Simulation summary

orthorhombic Cu2GeSe3 (010), film 5.9 angstroms in thickness
functional: LDA
work function: 5.21 eV

Hf2 In1 Li1 Rh4 in R-3m, No. 166, neutral Hf antisite on the Li site, 32-atom supercell, elemental reference states
functional: PBEsol
E_f: -0.56 eV